Q: What does HSE06 on r2SCAN geometries give for an O atom (bonded to 1 Ga and 2 Zn; 3.24 Å from the defect) at an O vacancy with one H 3.1 Å away (charge -1; as H on metal; the missing O was bonded to 1 In, 2 Ga and 1 Zn; the metals nearest to the vacant site are Zn at 1.6 Å, In at 2.0 Å, Ga at 2.3 Å, In at 3.2 Å and Ga at 3.4 Å) in low-density a-InGaZnO4 model with ρ = 5.24 g·cm⁻³ (remark: such values missed their lab check; a learned potential made the glass; it may ionize in a larger cell; metals trap two of the electrons, and in HSE06 such forms are almost never as stable as charge +1)?
A: The nuclear quadrupole coupling constant C_Q of ¹⁷O is 4.02 MHz.

Task: estimate the r²SCAN result for an O atom (bonded to 3 In; 2.91 Å from the defect) at an O vacancy with one H 4.1 Å away (charge +1; as H on metal; the missing O was bonded to 4 In; the metals nearest to the vacant site are In at 2.2 Å, In at 2.3 Å, In at 2.5 Å, In at 2.7 Å and Zn at 2.9 Å) in amorphous InZnO_x (In/Zn = 5/1) (remark: such values missed their lab check; a learned potential made the glass).
Answer: nuclear quadrupole coupling constant C_Q of ¹⁷O 6.12 MHz and η (EFG) 0.75

Q: What does HSE06 on r2SCAN geometries give for an O atom (bonded to 1 In and 2 Ga at 1.84 to 2.16 Å) in amorphous InGaO_x (In/Ga = 1/2) (undefected host, quenched structure no. 8) (remark: such values missed their lab check; a learned potential made the glass)?
A: The nuclear quadrupole coupling constant C_Q of ¹⁷O is 5.75 MHz.

Q: What does LAK on r2SCAN geometries give for an O atom (bonded to 2 Ga and 1 Zn; 3.27 Å from the defect) at an O vacancy holding two H (charge 0; as two H on metals; the missing O was bonded to 3 Ga; nearest metals Ga at 1.7 Å, Ga at 1.9 Å, Ga at 2.1 Å, Zn at 2.9 Å and Ga at 3.0 Å) in amorphous GaZnO_x (Ga/Zn = 5/1) (remark: such values missed their lab check; a learned potential made the glass)?
A: The nuclear quadrupole coupling constant C_Q of ¹⁷O is 5.65 MHz.

Q: What does r²SCAN give for an O atom (bonded to 4 In; 1.73 Å from the defect) at an O vacancy (charge +2; the missing O was bonded to 4 In; nearest metals In at 2.1 Å, In at 2.3 Å, In at 2.6 Å, In at 2.7 Å and In at 3.3 Å) in In2O3 in the amorphous state (remark: such values missed their lab check; a learned potential made the glass)?
A: The nuclear quadrupole coupling constant C_Q of ¹⁷O is 3.27 MHz and the η (EFG) is 0.73.

Task: estimate the HSE06 on r2SCAN geometries result for an O atom (bonded to 1 In and 2 Ga; 1.91 Å from the defect) at interstitial H (charge -1; as a hydroxyl; nearest metals Ga at 2.5 Å, Ga at 2.6 Å, In at 2.8 Å, Ga at 2.8 Å and Ga at 3.6 Å) in amorphous In-Ga-Zn oxide (In:Ga:Zn = 1:4:1) (remark: such values missed their lab check; a learned potential made the glass; metals trap two of the electrons, and in HSE06 such forms are almost never as stable as charge +1; the sign means little, as η is near 1).
Answer: nuclear quadrupole coupling constant C_Q of ¹⁷O 4.17 MHz

Task: estimate the LAK on r2SCAN geometries result for an O atom (bonded to 4 Zn; 3.06 Å from the defect) at interstitial H (charge -1; as H on metal; nearest metals Zn at 1.6 Å, Ga at 2.6 Å, Zn at 2.7 Å, Zn at 3.0 Å and Ga at 3.0 Å) in amorphous GaZnO_x (Ga/Zn = 1/5) (remark: such values missed their lab check; a learned potential made the glass; usually not the lowest form at this charge; includes a lasting rearrangement of the glass).
Answer: nuclear quadrupole coupling constant C_Q of ¹⁷O -1.56 MHz

Task: estimate the HSE06 on r2SCAN geometries result for an O atom (bonded to 2 In and 1 Zn at 1.92 to 2.08 Å) in amorphous In-Zn oxide (In:Zn = 1:2) (defect-free, quenched sample 5) (remark: such values missed their lab check; a learned potential made the glass; the sign means little, as η is near 1).
Answer: nuclear quadrupole coupling constant C_Q of ¹⁷O 4.66 MHz

Task: estimate the LAK on r2SCAN geometries result for an O atom (bonded to 2 In and 1 Zn; 2.92 Å from the defect) at interstitial H (charge -1; as a hydroxyl; nearest metals Zn at 2.4 Å, In at 2.5 Å, Zn at 2.6 Å, Zn at 3.0 Å and In at 3.0 Å) in a-InGaZnO (In:Ga:Zn = 2:1:2) (remark: such values missed their lab check; a learned potential made the glass; it may ionize in a larger cell; metals trap two of the electrons, and in HSE06 such forms are almost never as stable as charge +1; includes a lasting rearrangement of the glass).
Answer: nuclear quadrupole coupling constant C_Q of ¹⁷O -2.62 MHz

Task: estimate the HSE06 on r2SCAN geometries result for an O atom (bonded to 2 In and 1 Ga; 3.34 Å from the defect) at an O vacancy (charge +2; the missing O was bonded to 2 In and 1 Ga; nearest metals Ga at 2.1 Å, In at 2.5 Å, In at 2.7 Å, In at 3.1 Å and In at 3.2 Å) in amorphous InGaO_x (In/Ga = 3/1) (remark: such values missed their lab check; a learned potential made the glass).
Answer: nuclear quadrupole coupling constant C_Q of ¹⁷O 5.52 MHz

Q: What does HSE06 on r2SCAN geometries give for an O atom (bonded to 1 In and 2 Ga; 3.56 Å from the defect) at interstitial H (charge -1; as a hydroxyl; nearest metals Ga at 2.4 Å, In at 2.7 Å, In at 2.8 Å, Ga at 3.0 Å and Ga at 3.1 Å) in amorphous InGaO_x (In/Ga = 1/1) (remark: such values missed their lab check; a learned potential made the glass; it may ionize in a larger cell; metals trap two of the electrons, and in HSE06 such forms are almost never as stable as charge +1)?
A: The nuclear quadrupole coupling constant C_Q of ¹⁷O is 4.75 MHz.

Q: What does HSE06 on r2SCAN geometries give for an O atom (bonded to 1 Ga and 2 Zn; 3.21 Å from the defect) at an O vacancy with one H 3.5 Å away (charge -1; as H on metal; the missing O was bonded to 2 Ga and 1 Zn; the metals nearest to the vacant site are Ga at 1.3 Å, Ga at 1.8 Å, Zn at 2.1 Å, Ga at 3.2 Å and Ga at 3.5 Å) in amorphous GaZnO_x (Ga/Zn = 2/1) (remark: such values missed their lab check; a learned potential made the glass; metals trap two of the electrons)?
A: The nuclear quadrupole coupling constant C_Q of ¹⁷O is 5.23 MHz.

Task: estimate the LAK on r2SCAN geometries result for an O atom (bonded to 1 Ga and 2 Zn; 2.97 Å from the defect) at interstitial H (charge +1; as a hydroxyl; nearest metals Zn at 2.4 Å, Zn at 2.5 Å, Zn at 2.5 Å, Ga at 3.0 Å and Zn at 3.0 Å) in amorphous GaZnO_x (Ga/Zn = 1/1) (remark: such values missed their lab check; a learned potential made the glass).
Answer: nuclear quadrupole coupling constant C_Q of ¹⁷O 4.30 MHz

Task: estimate the HSE06 on r2SCAN geometries result for an O atom (bonded to 1 In and 2 Ga at 1.83 to 2.10 Å) in a-InGaZnO (In:Ga:Zn = 2:3:1) (undefected host, quenched structure no. 3) (remark: such values missed their lab check; a learned potential made the glass).
Answer: nuclear quadrupole coupling constant C_Q of ¹⁷O 5.03 MHz

Task: estimate the HSE06 on r2SCAN geometries result for an O atom (bonded to 2 Ga and 1 Zn; 2.76 Å from the defect) at interstitial H (charge -1; as a hydroxyl; nearest metals Ga at 2.4 Å, Ga at 2.6 Å, Zn at 2.6 Å, Zn at 2.8 Å and Zn at 3.0 Å) in amorphous Ga-Zn oxide (Ga:Zn = 1:2) (remark: such values missed their lab check; a learned potential made the glass; metals trap two of the electrons, and in HSE06 such forms are almost never as stable as charge +1).
Answer: nuclear quadrupole coupling constant C_Q of ¹⁷O 5.17 MHz

Task: estimate the r²SCAN result for an O atom (bonded to 4 In; 2.90 Å from the defect) at an O vacancy holding two H (charge 0; as two H on metals; the missing O was bonded to 2 In and 2 Zn; nearest metals Zn at 2.1 Å, In at 2.3 Å, In at 2.5 Å, In at 3.0 Å and Zn at 3.3 Å) in amorphous In-Zn oxide (In:Zn = 2:1) (remark: such values missed their lab check; a learned potential made the glass; includes a lasting rearrangement of the glass).
Answer: nuclear quadrupole coupling constant C_Q of ¹⁷O -2.75 MHz and η (EFG) 0.16

Task: estimate the HSE06 on r2SCAN geometries result for an O atom (bonded to 1 In and 2 Ga; 3.69 Å from the defect) at interstitial H (charge +1; as a hydroxyl; nearest metals In at 2.4 Å, Zn at 2.6 Å, In at 2.6 Å, In at 2.9 Å and Ga at 3.0 Å) in amorphous In-Ga-Zn oxide (In:Ga:Zn = 3:1:1) (remark: such values missed their lab check; a learned potential made the glass; the sign means little, as η is near 1).
Answer: nuclear quadrupole coupling constant C_Q of ¹⁷O 5.06 MHz

Task: estimate the HSE06 on r2SCAN geometries result for an O atom (bonded to 1 In and 2 Ga; 3.98 Å from the defect) at an O vacancy holding one H (charge -1; as H on metal; the missing O was bonded to 1 In and 2 Ga; nearest metals Ga at 1.3 Å, Ga at 2.0 Å, In at 2.2 Å, Ga at 3.5 Å and Ga at 3.6 Å) in amorphous InGaO_x (In/Ga = 1/5) (remark: such values missed their lab check; a learned potential made the glass; metals trap two of the electrons, and in HSE06 such forms are almost never as stable as charge +1).
Answer: nuclear quadrupole coupling constant C_Q of ¹⁷O 5.35 MHz

Q: What does HSE06 on r2SCAN geometries give for an O atom (bonded to 3 Ga at 1.82 to 1.92 Å) in amorphous Ga2O3 (defect-free, quenched sample 7) (remark: such values missed their lab check; a learned potential made the glass)?
A: The nuclear quadrupole coupling constant C_Q of ¹⁷O is 5.58 MHz.

Task: estimate the r²SCAN result for an O atom (bonded to 1 In and 2 Ga; 2.92 Å from the defect) at an O vacancy (charge 0; the missing O was bonded to 2 In and 2 Ga; nearest metals Ga at 1.6 Å, Ga at 1.7 Å, In at 2.6 Å, In at 2.8 Å and Ga at 3.4 Å) in amorphous In-Ga oxide (In:Ga = 2:1) (remark: such values missed their lab check; a learned potential made the glass; includes a lasting rearrangement of the glass; the sign means little, as η is near 1).
Answer: nuclear quadrupole coupling constant C_Q of ¹⁷O 2.31 MHz and η (EFG) 0.91

Q: What does r²SCAN give for an O atom (bonded to 2 In and 2 Zn; 2.83 Å from the defect) at an O vacancy with one H 4.2 Å away (charge +1; as H on metal; the missing O was bonded to 3 In and 1 Zn; the metals nearest to the vacant site are In at 2.0 Å, In at 2.3 Å, In at 2.5 Å, Zn at 2.6 Å and Zn at 2.6 Å) in amorphous In-Zn oxide (In:Zn = 1:1) (remark: such values missed their lab check; a learned potential made the glass)?
A: The nuclear quadrupole coupling constant C_Q of ¹⁷O is -2.36 MHz and the η (EFG) is 0.61.

Q: What does LAK on r2SCAN geometries give for an O atom (bonded to 2 In and 1 Ga; 3.71 Å from the defect) at interstitial H (charge -1; as H on metal; nearest metals Zn at 1.7 Å, In at 1.8 Å, In at 2.6 Å, In at 3.3 Å and Ga at 3.7 Å) in a-InGaZnO (In:Ga:Zn = 3:2:1) (remark: such values missed their lab check; a learned potential made the glass; usually not the lowest form at this charge)?
A: The nuclear quadrupole coupling constant C_Q of ¹⁷O is 5.40 MHz.

Q: What does HSE06 on r2SCAN geometries give for an O atom (neighbours Ga at 1.83 Å (which has 4 O), In at 2.15 Å (4 O), In at 2.15 Å (5 O); 2.47 Å from the defect) at interstitial H (charge -1; as H on metal; nearest metals In at 1.9 Å, In at 2.0 Å, In at 2.7 Å, In at 2.9 Å and In at 3.5 Å) in a-InGaZnO (In:Ga:Zn = 4:1:1) (remark: such values missed their lab check; a learned potential made the glass; usually not the lowest form at this charge)?
A: The nuclear quadrupole coupling constant C_Q of ¹⁷O is 4.07 MHz and the η (EFG) is 0.42.

Q: What does HSE06 on r2SCAN geometries give for an O atom (bonded to 2 In and 2 Zn; 3.96 Å from the defect) at an O vacancy holding one H (charge +1; as H on metal; the missing O was bonded to 1 In and 3 Zn; nearest metals Zn at 2.1 Å, Zn at 2.2 Å, Zn at 2.4 Å, In at 2.4 Å and Zn at 3.1 Å) in amorphous InZnO_x (In/Zn = 1/5) (remark: such values missed their lab check; a learned potential made the glass)?
A: The nuclear quadrupole coupling constant C_Q of ¹⁷O is 3.15 MHz.

Q: What does LAK on r2SCAN geometries give for an O atom (bonded to 2 In and 1 Ga; to 3 In and 1 Ga without the defect; 3.43 Å from the defect) at interstitial H (charge -1; as a hydroxyl; nearest metals Zn at 2.6 Å, In at 2.7 Å, Ga at 2.8 Å, Zn at 2.8 Å and In at 2.8 Å) in a-InGaZnO (In:Ga:Zn = 5:1:6) (remark: such values missed their lab check; a learned potential made the glass; it may ionize in a larger cell; metals trap two of the electrons, and in HSE06 such forms are almost never as stable as charge +1)?
A: The nuclear quadrupole coupling constant C_Q of ¹⁷O is 3.93 MHz.